Simulation summary

Formula & Space group & Theory & Result & measured \\
\hline
cubic MgPd₂Sn & Fm3̄m & r²SCAN & density 8.85 g/cm³; energy above competing phases -21 meV/atom; cohesive energy 3.95 eV/atom; states at Fermi level 0.34 per eV per atom & - \\
monoclinic LaBi₂ & C2/m & r2SCAN+rVV10 & density 9.62 g/cm³; energy above competing phases -17 meV/atom; cohesive energy 4.00 eV/atom; states at Fermi level 0.39 per eV per atom & - \\
orthorhombic BOF & Pnma & r²SCAN & density 2.30 g/cm³; energy above competing phases 10 meV/atom & - \\
orthorhombic Pt₃S₂ & Immm & r2SCAN+rVV10 & density 12.35 g/cm³; energy above competing phases 188 meV/atom; cohesive energy 5.13 eV/atom; states at Fermi level 0.57 per eV per atom & - \\
α-MnS & Fm3̄m & r2SCAN+rVV10 & density 4.24 g/cm³; energy above competing phases 13 meV/atom; cohesive energy 4.36 eV/atom & density = 3.99 g/cm³ (cubic, theoretical density), cohesive energy = 4.03 eV per atom \\
tetragonal IrZnIn₂ & P4₂/mnm & r²SCAN & density 9.65 g/cm³; energy above competing phases -34 meV/atom; cohesive energy 3.68 eV/atom & - \\
Bi7Mo7O30 & R3 & r2SCAN+U & density 7.28 g/cm³; energy above competing phases 56 meV/atom & - \\
NaGdMnTiO6 & Pc & r²SCAN & density 5.93 g/cm³; energy above competing phases 21 meV/atom; cohesive energy 5.89 eV/atom & - \\
tetragonal ordered Ga₀.₅Al₀.₅Bi & I4̄2d & r2SCAN+rVV10 & density 6.73 g/cm³; energy above competing phases 20 meV/atom; cohesive energy 2.94 eV/atom; states at Fermi level 0.00 per eV per atom & - \\
monoclinic AuGeSiP₃ & Cc & r2SCAN+rVV10 & density 5.51 g/cm³; energy above competing phases 69 meV/atom; cohesive energy 3.99 eV/atom & - \\
BaCu2Zn9 & I41/amd & r²SCAN & density 7.34 g/cm³; energy above competing phases 10 meV/atom; cohesive energy 2.11 eV/atom; states at Fermi level 0.30 per eV per atom & - \\
rhombohedral AlVO₄ & R3̄ & r2SCAN+rVV10 & density 3.36 g/cm³; energy above competing phases 111 meV/atom; cohesive energy 6.11 eV/atom & - \\
hexagonal Ni₆Si₂B & P6̄2m & r²SCAN & density 7.73 g/cm³; energy above competing phases -16 meV/atom; cohesive energy 5.29 eV/atom; states at Fermi level 0.41 per eV per atom & - \\
triclinic Hf₂ON₂ & P1 & r²SCAN & density 10.49 g/cm³; energy above competing phases -3 meV/atom; cohesive energy 7.50 eV/atom & - \\
Na2PdAu3 & R-3m & r²SCAN & density 10.51 g/cm³; energy above competing phases -21 meV/atom; cohesive energy 3.14 eV/atom; states at Fermi level 0.24 per eV per atom & - \\
rhombohedral TmRhZrRuTe₂ & R3m & r2SCAN+rVV10 & density 9.40 g/cm³; energy above competing phases 66 meV/atom & - \\